With DFT-r2SCAN, we obtain for an O atom (bonded to 1 Ga and 3 Zn; 3.66 Å from the defect) at interstitial H (charge -1; as a hydroxyl; nearest metals Zn at 2.6 Å, Zn at 2.7 Å, In at 2.7 Å, In at 2.9 Å and Zn at 3.4 Å) in amorphous-phase InGaZnO4 (remark: not checked against measurements; a learned potential made the glass; it may ionize in a larger cell; metals trap two of the electrons, and in HSE06 such forms are almost never as stable as charge +1; without the cell's charged background, about 0.2 eV higher per unit of positive charge; with the core hole its sign may differ) an initial-state O 1s core-level binding energy shift relative to the O average in the defect-free film of 0.81 eV and an initial-state O 1s core-level shift (CLS) from the same atom's binding energy in the pristine structure of 0.03 eV.
With DFT-r2SCAN, we obtain for an O atom (bonded to 2 In and 1 Ga; 2.67 Å from the defect) at interstitial H (charge +1; as a hydroxyl; nearest metals In at 2.5 Å, Ga at 2.7 Å, In at 2.7 Å, In at 2.8 Å and In at 3.1 Å) in amorphous In-Ga-Zn oxide (In:Ga:Zn = 2:1:1) (remark: not checked against measurements; a learned potential made the glass; without the cell's charged background, about 0.2 eV higher per unit of positive charge; with the core hole its sign may differ) an initial-state O 1s core-level binding energy shift relative to the O average in the defect-free film of -0.25 eV and an initial-state O 1s core-level shift (CLS) from the same atom's binding energy in the pristine structure of 0.04 eV.
With DFT-r2SCAN, we obtain for an O atom (bonded to 1 In and 2 Ga; 3.33 Å from the defect) at interstitial H (charge -1; as H on metal; nearest metals Zn at 1.6 Å, Ga at 2.6 Å, Ga at 2.7 Å, Ga at 3.1 Å and Ga at 3.1 Å) in amorphous In-Ga-Zn oxide (In:Ga:Zn = 2:3:1) (remark: not checked against measurements; a learned potential made the glass; usually not the lowest form at this charge; without the cell's charged background, about 0.2 eV higher per unit of positive charge; with the core hole its sign may differ) an initial-state O 1s core-level binding energy shift relative to the O average in the defect-free film of 0.13 eV and an initial-state O 1s core-level shift (CLS) from the same atom's binding energy in the pristine structure of 0.03 eV.
With DFT-r2SCAN, we obtain for an O atom (neighbours Ga at 1.81 Å (which has 4 O), Zn at 1.97 Å (4 O), Zn at 2.00 Å (4 O); 2.54 Å from the defect) at interstitial H (charge -1; as H on metal; nearest metals Ga at 1.5 Å, Zn at 2.2 Å, Zn at 2.3 Å, Zn at 2.9 Å and Zn at 3.4 Å) in amorphous Ga-Zn oxide (Ga:Zn = 1:2) (remark: not checked against measurements; a learned potential made the glass; usually not the lowest form at this charge; without the cell's charged background, about 0.2 eV higher per unit of positive charge; with the core hole its sign may differ) an initial-state O 1s core-level binding energy shift relative to the O average in the defect-free film of -0.22 eV and an initial-state O 1s core-level shift (CLS) from the same atom's binding energy in the pristine structure of -1.09 eV.